Formula, Space group, Case, Method, Binding energy of one added H atom [eV], Volume that one added H atom takes up [Å³], Change of the cell's net moment with one H atom added [μB]
Zr4InN5, "I4/m, #87", H in an interstitial position (H(i)), r2SCAN meta-GGA, -1.27, 3.1, 0.00